{"compound": "non-crystalline InGaZnO4", "system": "O atom (bonded to 1 In, 1 Ga and 2 Zn; 3.28 Å from the defect) at an O vacancy holding two H (charge +2; as one H on metal and a hydroxyl; the missing O was bonded to 2 In and 1 Ga; nearest metals Ga at 1.8 Å, In at 2.1 Å, In at 3.0 Å, Ga at 3.7 Å and Ga at 3.7 Å)", "method": "HSE06 on r2SCAN geometries", "remark": "such values missed their lab check; a learned potential made the glass", "¹⁷O NMR quadrupolar coupling parameter C_Q [MHz]": 3.68}
{"compound": "NH2-functionalized α-cristobalite SiO2(101) with 4.9 groups/nm²", "system": "reaction N-H* + Hf(NEtMe)4 → N-Hf(NEtMe)3* + HNEtMe (first ligand exchange), 1.63 nm² supercell", "method": "r2SCAN+rVV10", "remark": "the surface is metastable, as it has a lower form", "TS distance between the H and N atoms that become bonded [Å]": 1.33, "TS distance between the Hf and N atoms that become bonded [Å]": 2.44, "d(N–H) at the TS (bond cleaved) [Å]": 1.29, "d(Hf–N) at the TS (bond cleaved) [Å]": 2.22, "lower bound on the magnitude of the imaginary frequency at the transition state [1/cm]": 1041}